DFT results

SrTeO3 [Pbca] was studied in DFT (r2SCAN), where its magnetization M equals 0.00 μ_B/atom.

LiNb₂Zn [P4/nmm, no. 129] was studied in DFT (PBEsol), where its magnetization M equals 0.00 μ_B/atom.

Cu₂SiSe₃ [Imm2, no. 44] was studied in r2SCAN+rVV10, where its magnetization M equals 0.00 μ_B/atom.

Within r2SCANh, Zn3As2 [Cmcm] is found to have a magnetization M of 0.00 μ_B/atom.

BaSr₂PbTe₄ [Pmmm, no. 47] was studied in r2SCAN+rVV10, where its magnetization M equals 0.00 μ_B/atom.

Within DFT (r2SCAN), Li₅Mg₂Nb₅Ag₆Sn₂ [P4/mmm, no. 123] is found to have a magnetization M of 0.00 μ_B/atom.

Within r2SCAN+U, Nd₂Mn₂O₇ [P2₁, no. 4] (remark: 4f moments left out; the magnetic order is undecided) is found to have a magnetization M of 0.55 μ_B/atom.

MgHf₃N [Cmcm, no. 63] was studied in DFT (r2SCAN), where its magnetization M equals 0.00 μ_B/atom.

MgPdO₃ [R-3, no. 148] was studied in r2SCAN+rVV10, where its magnetization M equals 0.00 μ_B/atom.

Within r2SCAN+rVV10, Mg2TeS [R3m] is found to have a magnetization M of 0.00 μ_B/atom.

Within r2SCAN+rVV10, Cu₂Bi₄Te [R-3m, no. 166] is found to have a magnetization M of 0.00 μ_B/atom.

Within r2SCAN+rVV10, Y4PtS2 [Cmcm] (remark: the magnetic order is undecided) is found to have a magnetization M of 0.06 μ_B/atom.